trigonal Ba$_3$MgNbO$_9$Ta in P3m1 by r²SCAN -> formation energy from the elements -3.26 eV per atom
Sn2O3 in P21/c by HSE06 -> formation energy from the elements -1.51 eV per atom
Mg5Te4S in Immm by r²SCAN -> formation energy from the elements -1.08 eV per atom
orthorhombic AsBa$_4$Br$_5$ in Immm by r²SCAN -> formation energy from the elements -2.26 eV per atom
triclinic O$_4$WZr in P$\bar{1}$ by r²SCAN -> formation energy from the elements -2.82 eV per atom
monoclinic LiMoO$_6$V in Cm by r²SCAN -> formation energy from the elements -2.32 eV per atom
cubic Co$_2$TiZr in Fm$\bar{3}$m by r²SCAN -> formation energy from the elements -0.32 eV per atom
CuIn2AsS2 in I-4m2 by r2SCAN+rVV10 -> formation energy from the elements -0.51 eV per atom
cubic AgTe$_3$ in Im$\bar{3}$m by vdW-DF-cx -> formation energy from the elements 0.00 eV per atom
monoclinic O$_6$Ra$_3$Ru in C2/m by r²SCAN -> formation energy from the elements -2.15 eV per atom
tetragonal Fe$_7$Ga in I4/mmm by r²SCAN -> formation energy from the elements -0.06 eV per atom
orthorhombic H$_3$NiTa in Cmcm by r²SCAN -> formation energy from the elements -0.11 eV per atom